formula, symmetry, method, lowest q = 0 optical phonon frequency ν_opt (minus sign if imaginary) [cm-1]
Ta2In3, P4/m, GGA-PBEsol, 76.63